{"compound": "non-crystalline Ta2O5 with 4.7 surface OH groups per square nanometer", "system": "reaction O-H* + MoOF4 → O-MoF4(OH)*, 1.27 nm² supercell", "method": "optB88-vdW//r2SCAN+rVV10", "remark": "r2SCAN+rVV10 missed its lab check on barriers; a lower path may exist; a proton moves first, over the path's highest saddle; one patch of a glass that a learned potential made; the slab has a lower form", "transition-state energy of a proton's move on adsorption (relative to the separated reactants) [eV]": -1.06}
{"compound": "non-crystalline HfO2 with 6.7 surface OH groups per square nanometer", "system": "reaction TiCl4 → TiCl3* + Cl*, 1.19 nm² supercell", "method": "ωB97M-V//r2SCAN+rVV10", "remark": "r2SCAN+rVV10 missed its lab check on barriers; a lower path may exist; a proton moves first, over the path's highest saddle; one patch of a glass that a learned potential made", "transition-state energy of a proton's move on adsorption (relative to the separated reactants) [eV]": -1.40}